Compound, Symmetry, Method, ΔE relative to the P2/m ordered structure (46% unlike pairs) [meV/atom]
K2SnHfSe4, Imma, DFT-PBEsol, 16.68